crystal & space group & functional & theoretical electronic band gap [eV] \\
\hline
Ga2AlSb3 & Imm2 & HSE06@PBE & 1.14 \\
Au-In compound AuIn3 & C2/m, no. 12 & DFT-PBE & 0.00 \\